Calculated properties

We ran r2SCAN+U on Y3CrO6 in R-3 and found that its specific isochoric heat capacity cv at T = 298 K is 0.472 kJ/(kg K).
We ran r2SCAN+U on BaCo2Si2O7 in C2/c (at 300 K) and found that its phonon thermal conductivity in the a direction inside one 100 nm grain is 1.1 W/m·K, its lattice thermal conductivity along the b axis within a single 100 nm grain is 1.5 W/m·K and its lattice thermal conductivity along the c axis within a single 100 nm grain is 1.5 W/m·K.
When hole transport in Mg3TiO2(BO3)2 in No. 26 is calculated with r2SCAN+SOC (remark: The holes are so heavy that they may hop rather than move in bands, which the calculation assumes), the Seebeck coefficient at 300 K and a carrier concentration of 1e+18 cm⁻³ is 802 μV K⁻¹, the Seebeck coefficient at 300 K and a carrier concentration of 1e+19 cm⁻³ is 603 μV K⁻¹, the Seebeck coefficient at 300 K and a carrier concentration of 1e+20 cm⁻³ is 406 μV K⁻¹ and the Seebeck coefficient at 300 K and a carrier concentration of 1e+21 cm⁻³ is 210 μV K⁻¹.
We ran r2SCAN+rVV10 on Ba2SnSe3F2 in No. 62 and found that its ΔEf is -2.43 eV atom⁻¹.
When β-tin monoselenide is calculated with r2SCAN+SOC (remark: The undoped crystal's own electrons and holes change the coefficient by 10 μV/K or more up to 10¹⁸ per cm³ at 600 K and up to 10¹⁹ at 900 K, and the second set's often at heavier doping and lower temperature too. Those values hang on the gap, and on giving electrons and holes the same relaxation time. r2SCAN usually makes a gap too narrow. HSE06 gives these bands a gap of 0.45 eV), the undoped thermopower at 300 K with ∇T along a is 553 μV K⁻¹, the undoped thermopower at 600 K with ∇T along a is 380 μV K⁻¹, the undoped thermopower at 900 K with ∇T along a is 295 μV K⁻¹, the undoped b-axis Seebeck coefficient at 300 K is -532 μV K⁻¹, the undoped b-axis Seebeck coefficient at 600 K is -373 μV K⁻¹ and the undoped b-axis Seebeck coefficient at 900 K is -316 μV K⁻¹.
We ran r²SCAN on GaNb3(PO4)6 in No. 146 and found that its mean onsite force constant of the gallium atoms is 274 N/m, its mean onsite force constant of the niobium atoms is 574 N/m, its mean onsite force constant of the phosphorus atoms is 999 N/m and its mean onsite force constant of the oxygen atoms is 365 N/m.
We ran r²SCAN on BaGeB2S6 in No. 1 (at 300 K) and found that its κph is 3.4 W/m·K, its κ_lat without phonon-isotope scattering is 3.4 W/m·K, its phonon thermal conductivity κph in grains of size 100 nm is 2.0 W/m·K, its phononic thermal diffusivity is 2.0 mm²/s, its heat capacity at constant volume (Cv) is 1.69 MJ/(m³ K) and its heat-capacity-weighted relative anharmonic linewidth (% of phonon frequency) is 1.2.
When conduction electrons in delafossite AgRhO2 in No. 166 is calculated with HSE06+SOC, the peak relaxation-time-normalized power factor at 300 K is 19 ×10¹⁰ W/(m K² s), the peak relaxation-time-normalized power factor at 600 K is 52 ×10¹⁰ W/(m K² s) and the peak relaxation-time-normalized power factor at 900 K is 91 ×10¹⁰ W/(m K² s).
We ran r²SCAN on LaNi2B2C (lanthanum nickel borocarbide) in No. 139 and found that its calculated E_gap is 0.00 eV.
When AgFe2F8 in No. 12 is calculated with r2SCAN+U (remark: without LO-TO splitting), the ω_max(Γ) is 570 cm-1.
When BaMg4In8 in No. 139 is calculated with r²SCAN, the plasma frequency along the a axis is 5.8 eV and the plasma energy along the c axis is 6.0 eV.
When SrMg2Al2N4 in No. 8 is calculated with r²SCAN, the closest Al–N contact distance is 1.88 Å, the closest Mg–N contact distance is 2.02 Å and the closest Sr–N contact distance is 2.67 Å.